Calculated properties

| Formula | Case | Functional | Remark | Result |
|---|---|---|---|---|
| amorphous SiO2 with 4.1 OH per nm² | Si atom (in C4H11O2Si; bonded to 2 O and C, and to O of the surface) of the adsorbed product of the step O-Si(nPr)(OMe)2* + H2O → O-Si(nPr)(OH)(OMe)* + MeOH (earlier: Si(nPr)(OMe)3 binds at O-H and loses OMe as MeOH), coverage 0.69 per nm² | PBEsol ΔSCF on r²SCAN+rVV10 geometries | its lab check passed, but had no case like this; one small patch, and a learned potential made the glass; the surface is metastable, as it has a lower form; the product may have lower forms | Si 2p3/2 XPS binding energy referred to the vacuum level of the surface before adsorption and calibrated to a single measured peak 107.32 eV; Si 2p3/2 CLS relative to the substrate component -1.27 eV |
| amorphous InGaZnO4 of low density (5.53 g/cm³) | O atom (bonded to 1 Ga and 2 Zn; 3.80 Å from the defect) at interstitial H (charge -1; as a hydroxyl; nearest metals In at 2.5 Å, Ga at 2.5 Å, Ga at 2.6 Å, Zn at 2.6 Å and In at 3.1 Å) | HSE06 on r²SCAN geometries | such values missed their lab check; a learned potential made the glass; metals trap two of the electrons, and in HSE06 such forms are almost never as stable as charge +1; includes a lasting rearrangement of the glass | oxygen-17 quadrupolar coupling C_Q 5.57 MHz |